Calculated properties

[r2SCAN+rVV10] CdIn2SiAs4 (I-42m): electron effective mass m* = 0.05 m_0
[LDA] CuSCO3F3 (R-3): electron effective mass m* = 1.03 m_0
[GGA-PBEsol] MgNbOsGa (F-43m): electron effective mass m* = 0.33 m_0
[LDA] NaN3 (sodium azide) (I4/mcm): electron effective mass m* = 0.93 m_0